Calculated properties

1. first intermediate in the aqueous cleavage of the Ge-N bond of GeF3-NHGe(OH)3 (a cluster model of the oxidised surface of a nitride of Ge) by H2O2 (keeping its O-O bond), 3 further explicit waters, etchant at 1 mol/L, associative path; at this point: adduct: ωB97M-V/SMD//B3LYP-D4 Ge-N Wiberg bond order (bond to the leaving group) 0.82, intrinsic atomic orbital charge on the central Ge 1.85 e, intrinsic atomic orbital charge on the leaving N -1.09 e, Ge-O Wiberg bond order (new bond) 0.46